The initial uptake of (1-ethyl-1,4-cyclohexadiene)(ethylbenzene)ruthenium with no inhibitor on Cu2O(100) with 5.6 bridging OH per nm² (a model of copper's native oxide) versus amorphous SiO2 with 4.1 OH per nm² (precursor at 10 Pa) was studied in transition-state theory on r2SCAN+rVV10 (no better than guessing on published processes) (remark: this method missed its lab check on sticking probabilities; first steps on ideal surfaces, not a film's selectivity; one patch of a glass that a learned potential made; the limits are for a further step that takes 1 s or no time; the reference surface relaxed to a lower form; the slab has a lower form; this approach missed its lab check on selectivity; uptake on SiO2 is rough; uptake on oxidised Cu may be too low), where its lower-bound log₁₀ uptake-rate ratio, oxidised Cu/SiO₂, at 150 °C equals -14.1, its lower-bound log₁₀ uptake-rate ratio, oxidised Cu/SiO₂, at 250 °C equals -14.9, its lower-bound log₁₀ uptake-rate ratio, oxidised Cu/SiO₂, at 350 °C equals -15.0, its upper limit of the base-10 logarithm of the uptake rate on oxidised copper relative to SiO₂ at 150 °C equals -5.4, its upper limit of the base-10 logarithm of the uptake rate on oxidised copper relative to SiO₂ at 250 °C equals -1.7 and its upper limit of the base-10 logarithm of the uptake rate on oxidised copper relative to SiO₂ at 350 °C equals -0.2.